* an extra S atom in amorphous TaN, mean over cells, without zero-point energy: RPBE on rescaled r2SCAN geometries (remark: not checked against measurements; the glass itself settled at a saddle, which makes this unsure; one hop may have a higher saddle; leaves out a cell with no converged saddle; for H in metallic glasses such barriers are mostly above the measured ones; a learned potential made the glass) E$_a$,perm (per atom, vs. triplet S$_2$ gas) 3.10 eV
* additional H atom in a-Ta$_4$N, mean over cells, without zero-point energy: PBEsol on rescaled r2SCAN geometries (remark: not checked against measurements; for H in metallic glasses such barriers are mostly above the measured ones; a learned potential made the glass) activation energy of permeability (per atom, from H$_2$ gas) 0.00 eV, diffusion activation energy 0.67 eV
* additional F atom in a-Ru$_{37}$Ta$_{37}$N$_{26}$, in one cell, at the highest saddle of the easiest endless path, with nearby atoms Ta 2.07, Ta 2.12, Ru 2.17 Å away, without zero-point energy: RPBE on rescaled r2SCAN geometries (remark: not checked against measurements; for H in metallic glasses such barriers are mostly above the measured ones; a learned potential made the glass) activation energy of permeability (per atom, from F$_2$ gas) 0.09 eV
* an extra O atom in amorphous Ni50Ta50, in one cell, at the highest saddle of the easiest endless path, with nearby atoms Ni 1.94, Ta 1.98, Ta 2.00 Å away, without zero-point energy: r2SCAN meta-GGA (remark: not checked against measurements; for H in metallic glasses such barriers are mostly above the measured ones; a learned potential made the glass) E$_a$,perm (per atom, vs. triplet O$_2$ gas) -1.98 eV, diffusion activation energy 1.93 eV